First-principles data

Crystal, Space group, System, Functional, Remark, Extrinsic diffusion activation energy (fixed vacancy concentration) [eV]
orthorhombic TiSi₂, No. 70, "vacancy-mediated migration of lanthanum, substitutional on the Si site, paired with V_Si, lattice parameters a < b < c", RPBE on r²SCAN geometries, the same calculation in r2SCAN missed its lab check; may not be converged with the cell's size, 0.23
WSi2, I4/mmm, "Ni migration by the vacancy mechanism, on Si's site, paired with a vacancy of Si", optB86b-vdW on r²SCAN geometries, "the same calculation in r2SCAN missed its lab check; may not be converged with the cell's size; a lower, disordered structure isn't counted", 0.90
Ti5Si3, P63/mcm, "Ta migration by the vacancy mechanism, on Ti's site, paired with a vacancy of Ti", optB86b-vdW on r²SCAN geometries, the same calculation in r2SCAN missed its lab check, 3.02
cubic AlNi, No. 221, "vacancy-mediated migration of manganese, replacing nickel, with a nickel-site vacancy as its partner", optB86b-vdW on r²SCAN geometries, the same calculation in r2SCAN missed its lab check; an upper bound, 2.49